Relaxed structures from a DFT study of a free-standing (100) film of 5 cation layers cut from antipolar orthorhombic (Pbca) Hf0.5Zr0.5O2; indexed on a 10.0 × 5.2 × 5.1 Å cell, Hf and Zr in alternate planes, bare

They can include metastable forms, forms that only their symmetry keeps from distorting, and reference structures, such as a clean host or a free molecule. Many lattices were held, and may come from another functional. Learned potentials proposed many of the starting structures, and made any amorphous part.

A film (5 Hf, 20 O and 5 Zr atoms), relaxed in r2SCAN+rVV10:
30
Lattice="5.0634 0 0 0 5.2385 0 0 0 26.1" pbc="T T F"
O 0.36 1.543 6.979
O 2.721 4.156 7.227
Zr 4.218 0.24 7.887
Hf 1.541 2.802 8.104
O 2.939 1.484 8.762
O 0.024 3.936 9.008
O 0.317 1.266 9.529
O 2.409 3.749 9.889
Zr 3.933 2.463 10.477
Hf 1.179 5.056 10.808
O 2.511 1.262 11.566
O 4.809 3.937 11.774
O 5.001 1.366 11.948
O 2.197 4.101 12.466
Zr 3.7 0.141 13.154
Hf 1.225 2.427 13.164
O 3.001 1.902 14.068
O 0.508 0.619 14.167
O 0.439 3.281 14.814
O 3.038 4.54 14.968
Zr 3.664 2.801 15.865
Hf 1.141 4.97 15.857
O 4.973 1.248 16.711
O 2.42 1.27 16.698
O 2.363 3.754 17.324
O 4.915 3.968 17.275
Hf 1.06 2.236 18.101
Zr 3.596 0.297 18.164
O 1.933 0.771 19.119
O 4.468 1.785 19.121

A film (5 Hf, 20 O and 5 Zr atoms), relaxed in r2SCAN+rVV10:
30
Lattice="5.0634 0 0 0 5.2385 0 0 0 26.2" pbc="T T F"
O 0.086 1.923 6.991
O 2.607 4.368 7.217
Zr 3.898 0.639 7.868
Hf 1.322 3.129 8.121
O 0.035 4.568 8.77
O 2.444 1.569 8.983
O 4.975 1.818 9.55
O 2.252 4.004 9.902
Hf 0.998 0.321 10.467
Zr 3.576 2.738 10.802
O 4.882 4.252 11.503
O 2.516 1.057 11.706
O 5.023 1.551 12.056
O 2.62 3.599 12.518
Zr 3.882 5.175 13.164
Hf 1.44 2.146 13.324
O 0.704 0.289 14.137
O 3.179 1.569 14.246
O 0.603 3.019 14.925
O 3.192 4.263 15.005
Hf 1.322 4.722 15.917
Zr 3.828 2.565 15.96
O 0.087 0.993 16.76
O 2.59 1.016 16.793
O 2.52 3.518 17.391
O 0.022 3.728 17.363
Zr 3.762 0.049 18.245
Hf 1.23 1.985 18.167
O 2.103 0.533 19.209
O 4.631 1.548 19.177

A film (5 Hf, 20 O and 5 Zr atoms), relaxed in r2SCAN+rVV10:
30
Lattice="5.0634 0 0 0 5.2385 0 0 0 26.6" pbc="T T F"
O 4.223 1.15 6.986
O 1.907 3.672 7.312
Hf 0.375 2.407 7.924
Zr 3.085 5.087 8.104
O 1.616 1.103 8.674
O 4.657 3.975 9.033
O 4.321 1.428 9.57
O 2.329 4.319 10.055
Hf 0.699 0.255 10.485
Zr 3.511 2.882 10.836
O 1.906 1.667 11.276
O 0.023 3.975 11.778
O 4.646 1.293 12.161
O 2.742 3.591 12.729
Hf 1.093 2.418 13.111
Zr 3.937 5.043 13.493
O 2.293 0.993 13.897
O 0.422 3.923 14.433
O 5.042 1.369 14.811
O 3.142 4.325 15.363
Hf 1.515 0.267 15.765
Zr 4.345 2.88 16.123
O 2.698 1.702 16.545
O 0.762 4.033 17.033
O 0.4 1.329 17.556
O 3.442 3.7 17.964
Hf 1.953 2.454 18.455
Zr 4.672 5.013 18.729
O 3.098 1.049 19.286
O 0.823 3.703 19.614
